| Compound | Symmetry | Case | Method | Remark | Magnetization M [μ_B/atom] |
|---|---|---|---|---|---|
| Y3Ni4Ge6 | P21/m | - | PBE | - | 0.00 |
| CrBr2 | C2/m | at 6 GPa | r²SCAN+rVV10 | not the ground state | 1.33 |
| NbCrS2Se2 | P2/m | -1.2% uniaxial strain along [010] | rev-vdW-DF2 | - | 0.40 |
| CaZrMn2Co2 | Imm2 | +2% biaxial strain in the (001) plane | LDA | - | 0.72 |
| CdNi3Sn4O12 | Im-3 | - | r2SCAN | - | 0.30 |
| VTiBa2S6 | P-3m1 | +2% biaxial strain in the (0001) plane | r2SCAN | - | 0.06 |
| ReMoTe4 | P-6m2 | - | PW91 | - | 0.11 |
| VS2 | Pa-3 | -2% biaxial strain in the (001) plane | revPBE | - | 0.51 |